Computed values

| Compound | Symmetry | Functional | Result |
|---|---|---|---|
| triclinic TlIn2TaCl8 | P-1 | r²SCAN+rVV10 | 5d-projected electron count per Ta site in the occupied bands 3.3; 3p-projected electron count per Cl site in the occupied bands 5.3; occupied Cl 3p band center relative to the valence band maximum -3.42 eV |
| triclinic C12H13N3O5 | P-1 | r²SCAN+rVV10 | 2p-projected electron count per N site in the occupied bands 2.8; occupied N 2p band center relative to the valence band maximum -6.70 eV |
| MgCoP2O7 | P-1 | r²SCAN+U | 3d-projected electron count per Co site in the occupied bands 7.2; occupied Co 3d band center relative to the valence band maximum -2.37 eV; 3p-projected electron count per P site in the occupied bands 1.1; occupied P 3p band center relative to the valence band maximum -5.93 eV; 2p-projected electron count per O site in the occupied bands 5.1; occupied O 2p band center relative to the valence band maximum -3.57 eV |
| monoclinic MgZrZn11 | C2/m | r²SCAN | 4d-projected electron count per Zr site in the occupied bands 3.9; occupied Zr 4d band centre relative to EF -1.81 eV; 3d-projected electron count per Zn site in the occupied bands 10; occupied Zn 3d band centre relative to EF -7.91 eV |
| kolbeckite (ScPO4·2H2O) | - | r²SCAN | 2p-projected electron count per O site in the occupied bands 5.0; occupied O 2p band center relative to the valence band maximum -2.73 eV |
| triclinic C8H7BF4O2Si | P-1 | r²SCAN+rVV10 | 2p-projected electron count per C site in the occupied bands 2.8; occupied C 2p band center relative to the valence band maximum -4.56 eV; 2p-projected electron count per O site in the occupied bands 4.9; occupied O 2p band center relative to the valence band maximum -4.27 eV; 2p-projected electron count per F site in the occupied bands 5.2; occupied F 2p band center relative to the valence band maximum -6.09 eV |
| orthorhombic Sr4InAl3 | Pmm2 | r²SCAN | 5s-projected electron count per In site in the occupied bands 1.4; occupied In 5s band centre relative to EF -5.30 eV; 5p-projected electron count per In site in the occupied bands 3.0; occupied In 5p band centre relative to EF -1.33 eV; 3p-projected electron count per Al site in the occupied bands 2.9; occupied Al 3p band centre relative to EF -1.33 eV |
| cubic Rh2P | Fm-3m | r²SCAN | 4d-projected electron count per Rh site in the occupied bands 8.2; occupied Rh 4d band centre relative to EF -3.01 eV; 3p-projected electron count per P site in the occupied bands 3.3; occupied P 3p band centre relative to EF -5.80 eV |
| orthorhombic AgPtAsS2 | Cmc21 | r²SCAN | 4p-projected electron count per As site in the occupied bands 3.2; occupied As 4p band center relative to the valence band maximum -4.84 eV; 3p-projected electron count per S site in the occupied bands 4.6; occupied S 3p band center relative to the valence band maximum -3.74 eV |
| CsRb2AlBi2 | Ibam | r²SCAN+rVV10 | 5p-projected electron count per Cs site in the occupied bands 6.0; occupied Cs 5p band center relative to the valence band maximum -10.19 eV; 4p-projected electron count per Rb site in the occupied bands 6.0; occupied Rb 4p band center relative to the valence band maximum -12.33 eV; 3p-projected electron count per Al site in the occupied bands 1.9; 6s-projected electron count per Bi site in the occupied bands 1.7 |
| PbBe2(PO4)2 | P21/c | r²SCAN | 2p-projected electron count per O site in the occupied bands 5.0; occupied O 2p band center relative to the valence band maximum -2.84 eV |
| Li3InRh2O6 | C2/m | r²SCAN | 5s-projected electron count per In site in the occupied bands 0.6; occupied In 5s band center relative to the valence band maximum -5.70 eV; 5p-projected electron count per In site in the occupied bands 0.7; occupied In 5p band center relative to the valence band maximum -5.11 eV; 4d-projected electron count per Rh site in the occupied bands 7.4; occupied Rh 4d band center relative to the valence band maximum -2.10 eV |
| NiTe2Se2 | C2/m | r²SCAN+rVV10 | 3d-projected electron count per Ni site in the occupied bands 8.8; occupied Ni 3d band centre relative to EF -2.60 eV; 5s-projected electron count per Te site in the occupied bands 1.9; occupied Te 5s band centre relative to EF -11.72 eV; 5p-projected electron count per Te site in the occupied bands 3.9; occupied Te 5p band centre relative to EF -3.65 eV |
| orthorhombic Cu4Au3Zn4 | Immm | r²SCAN | 3d-projected electron count per Cu site in the occupied bands 9.8; occupied Cu 3d band centre relative to EF -3.08 eV; 5d-projected electron count per Au site in the occupied bands 9.8; occupied Au 5d band centre relative to EF -5.12 eV; 3d-projected electron count per Zn site in the occupied bands 10; occupied Zn 3d band centre relative to EF -7.78 eV |
| orthorhombic C10H18N4O2 | P21212 | r²SCAN+rVV10 | 2p-projected electron count per N site in the occupied bands 3.7; occupied N 2p band center relative to the valence band maximum -4.94 eV |
| orthorhombic W5Cr | Cmmm | r²SCAN | 5d-projected electron count per W site in the occupied bands 4.9; occupied W 5d band centre relative to EF -3.19 eV; 3d-projected electron count per Cr site in the occupied bands 5.2; occupied Cr 3d band centre relative to EF -2.20 eV |